| Formula | Space group | Functional | Result |
|---|---|---|---|
| CoGeS | Pbca, No. 61 | DFT-r2SCAN | density 6.38 g/cm³; energy above competing phases 71 meV/atom; cohesive energy 4.16 eV/atom |
| SrAgIn4 | Cmcm | DFT-r2SCAN | density 6.99 g/cm³; energy above competing phases 7 meV/atom; cohesive energy 2.73 eV/atom; states at Fermi level 0.30 per eV per atom |
| LiSn2Te3 | Immm, No. 71 | r2SCAN+rVV10 | density 6.03 g/cm³; energy above competing phases 9 meV/atom; cohesive energy 3.16 eV/atom; states at Fermi level 0.40 per eV per atom |
| InZrS2 | P-3m1 | r2SCAN+rVV10 | density 4.93 g/cm³; energy above competing phases 36 meV/atom; cohesive energy 5.00 eV/atom; states at Fermi level 0.40 per eV per atom |
| CaTi3O7 | Pnma, No. 62 | DFT-r2SCAN | density 3.37 g/cm³; energy above competing phases 92 meV/atom; cohesive energy 6.57 eV/atom |
| YCu4Si2 | P4_2/mnm, No. 136 | DFT-r2SCAN | density 6.60 g/cm³; energy above competing phases 55 meV/atom; cohesive energy 4.54 eV/atom; states at Fermi level 0.32 per eV per atom |
| Pd7Ge | Fm-3m, No. 225 | DFT-r2SCAN | density 11.44 g/cm³; energy above competing phases 48 meV/atom; cohesive energy 4.26 eV/atom; states at Fermi level 1.21 per eV per atom |
| Ruddlesden-Popper Ba2RuO4 | - | DFT-r2SCAN | density 6.81 g/cm³; energy above competing phases -8 meV/atom; cohesive energy 5.40 eV/atom; states at Fermi level 0.29 per eV per atom |
| AgIn2SbTe2 | I-4m2 | DFT-r2SCAN | density 5.73 g/cm³; energy above competing phases 9 meV/atom; cohesive energy 2.78 eV/atom |
| NiCoV4O12 | P1 | r2SCAN+U | density 4.32 g/cm³; energy above competing phases 2 meV/atom |
| Zr4Re2N | Fd-3m | DFT-r2SCAN | density 10.42 g/cm³; energy above competing phases 68 meV/atom; cohesive energy 6.82 eV/atom; states at Fermi level 0.62 per eV per atom |
| SrPtSn | Pnma | r2SCAN+rVV10 | density 9.25 g/cm³; energy above competing phases -43 meV/atom; cohesive energy 4.78 eV/atom; states at Fermi level 0.39 per eV per atom |